Within PBEsol, Cd(IO3)2 (P1) is found to have a mass density of 5.53 g/cm3. As measured, Cd(IO3)2 (phase not stated) has a density of 6.43 g/cm³ (298 K).

BaSrMgTeO6 (F-43m) was studied in r²SCAN, where its mass density equals 6.05 g/cm3, its E_hull (compound itself excluded from the hull) equals 7 meV per atom and its atomisation energy per atom equals 5.01 eV per atom.

Within HSE06, Pb2ZrTiO6 (lead zirconium titanium oxide) (R3) is found to have a calculated bandgap energy of 3.7 eV.

Cs2Ge2Se5 (C2/c) was studied in r2SCAN+rVV10, where its mass density equals 4.28 g/cm3, its E_hull (compound itself excluded from the hull) equals -25 meV per atom and its atomisation energy per atom equals 3.42 eV per atom. As measured, Cs2Ge2Se5 (monoclinic) has a density of 4.26 g/cm³ (calculated from X-ray cell).